DFT results

At the r²SCAN level, Si [Fd-3m] (strained along the (110) plane normal, no lateral cell relaxation) shows an in-plane normal stress in the [001] direction at the highest stress (tensile positive, compressive negative) of 7.28 GPa, an in-plane normal stress component orthogonal to [001] at the stress maximum (positive if tensile) of 2.84 GPa, a min. Si-Si distance at max. stress (neighbors defined at zero strain) of 2.39 Å and a largest separation of initially neighboring silicon atoms at the highest stress reached of 2.76 Å.

At the r²SCAN level, NiAl [Pm-3m] (isotropic in-plane tensile strain, (110) orientation, out-of-plane lattice spacing optimized) shows an in-plane normal stress in the [001] direction at the highest stress (tensile positive, compressive negative) of 13.6 GPa, an in-plane normal stress component orthogonal to [001] at the stress maximum (positive if tensile) of 27.7 GPa, a min. Ni-Ni distance at max. stress (neighbors defined at zero strain) of 2.92 Å, a largest separation of initially neighboring nickel atoms at the highest stress reached of 3.20 Å, a min. Al-Al distance at max. stress (neighbors defined at zero strain) of 2.92 Å and a largest separation of initially neighboring aluminum atoms at the highest stress reached of 3.20 Å.

According to r²SCAN, GaAs [F-43m] (in biaxial tension in (100), equal strains in the plane, free along its normal) has an in-plane normal stress in the [010] direction at the highest stress (tensile positive, compressive negative) of 11.8 GPa, an in-plane normal stress component orthogonal to [010] at the stress maximum (positive if tensile) of 11.8 GPa, a shortest Ga–As bond length at peak stress among bonds present in the unstrained crystal of 2.65 Å and a maximum Ga–As bond length at peak stress (bonds as defined in the unstrained crystal) of 2.65 Å.

At the r²SCAN level, Ge [Fd-3m] (strained along the (111) plane normal, no lateral cell relaxation) shows an in-plane normal stress in the [1-10] direction at the highest stress (tensile positive, compressive negative) of 1.79 GPa, an in-plane normal stress component orthogonal to [1-10] at the stress maximum (positive if tensile) of 1.79 GPa, a min. Ge-Ge distance at max. stress (neighbors defined at zero strain) of 2.52 Å and a largest separation of initially neighboring germanium atoms at the highest stress reached of 2.88 Å.